Computed values

Q: What does GGA-PBEsol give for anti-ReO3-type Na3N?
A: The K_0 is 23 GPa.